{"compound": "B diffusion along the Σ = 5 symmetrical [001] tilt boundary on the (310) plane in body-centred cubic W", "method": "RPBE", "remark": "the same calculation in r2SCAN missed its lab check", "energy change on segregation from the lowest-energy site in bulk W (negative if energetically favourable) [eV]": -3.93}